BN (space group P-6m2) (at 1 GPa) was studied in rev-vdW-DF2, where its min. optical phonon freq. at Γ (imag. as negative) equals 55.47 cm^-1. PrBiS2Cl2 (space group #99) was studied in SevenNet-0+D3(BJ) (machine-learned potential), where its min. optical phonon freq. at Γ (imag. as negative) equals -89.77 cm^-1.